crystal  case  functional  minimum W–W bond length [Å]  maximum W–W bond length [Å]
clean W(110)  surface W atom (bonded to 14 W; 2.2 Å below the surface's top heavy atom; one of 16 alike)  r²SCAN+rVV10  2.68  3.17